H interstitial in amorphous In-Ga-O (In:Ga = 3:1), 180-atom supercell, sample 5, EF at the CBM, referenced to ½H2 by HSE06 hybrid DFT (remark: a learned potential made the glass; the activation energy is too high, to judge by measurements) => combined formation (lowest) and long-range migration energy, E_f + Eb, in the +1 charge state 0.17 eV
hydrogen interstitial (H_i) in a-In-Al-Zn-O with In:Al:Zn = 3:1:2, 154-atom supercell, sample 4, EF at the CBM, referenced to ½H2 by DD-PBE0 (remark: a learned potential made the glass; the activation energy is too high, to judge by measurements on In-Ga-Zn oxides) => combined formation (lowest) and long-range migration energy, E_f + Eb, in the +1 charge state 0.56 eV
H interstitial in amorphous In-Ga-O (In:Ga = 2:1), 180-atom supercell, sample 4, EF at the CBM, referenced to ½H2 by HSE06 hybrid DFT (remark: a learned potential made the glass; the activation energy is too high, to judge by measurements) => combined formation (lowest) and long-range migration energy, E_f + Eb, in the +1 charge state 0.06 eV